Computed values

[r2SCAN] cadmium aluminum oxide CdAl4O7 (C2/c): heat of formation = -2.9 eV/atom
[r2SCAN] cerium sesquitelluride (Pnma): heat of formation = -1.8 eV/atom
[r2SCAN] Ba3FeN3 (P63/m): heat of formation = -0.7 eV/atom
[LDA] HfNbB2 (Amm2): heat of formation = -0.8 eV/atom
[r2SCAN+rVV10] rubidium potassium bismuth selenide RbK2BiSe3 (P213): heat of formation = -1.1 eV/atom
[r2SCAN+rVV10] scandium tin telluride Sc5SnTe5 (C2/m): heat of formation = -1.3 eV/atom
[r2SCAN] yttrium palladium germanide Y3PdGe3 (C2/m): heat of formation = -1.0 eV/atom
[r2SCAN] pyrochlore Lu2Ti2O7 (Fd-3m): heat of formation = -3.6 eV/atom
[r2SCAN] Cu2AlBO4 (I-4): heat of formation = -1.9 eV/atom
[r2SCAN+rVV10] LaAg2Bi2 (P4/nmm): heat of formation = -0.3 eV/atom
[r2SCAN+rVV10] Ho6OsO12 (R-3): heat of formation = -3.4 eV/atom
[r2SCAN+rVV10] Mg2Zn2Te3Se (C2): heat of formation = -0.8 eV/atom
[r2SCAN+rVV10] Ag2HfSe2S (Cmc21): heat of formation = -0.7 eV/atom
[HSE06] olivine-type NaErGeO4: heat of formation = -2.6 eV/atom
[r2SCAN+rVV10] rubidium oxide Rb5O2 (C2/c): heat of formation = -0.9 eV/atom
[r2SCAN+rVV10] MnTe (F-43m): heat of formation = -0.5 eV/atom [experiment: MnTe (P63/mmc): formation enthalpy = -26.6 kcal/mol (298 K, calorimetry)]
[r2SCAN] tripotassium vanadate (I-42m), spin-unpolarized: heat of formation = -2.3 eV/atom
[r2SCAN] Nb-Co-Al compound NbCo2Al4 (R-3m): heat of formation = -0.3 eV/atom
[r2SCAN] La7LuInAl7O24 (P1): heat of formation = -3.5 eV/atom
[r2SCAN] bismuth copper oxytelluride (P4/nmm): heat of formation = -0.6 eV/atom
[r2SCAN] 3C-SiC (F-43m): heat of formation = -0.3 eV/atom [experiment: formation enthalpy = -65.3 kJ/mol, or -0.338 eV/atom (β, cubic, 298 K)]
[r2SCAN] Rb24La7TiSb16O48 (C2/m): heat of formation = -2.1 eV/atom
[r2SCAN] cadmium beryllium telluride CdBe4Te5 (I-4): heat of formation = -0.5 eV/atom
[r2SCAN] ordered Hf0.5Zr1.5C (R-3m): heat of formation = -0.7 eV/atom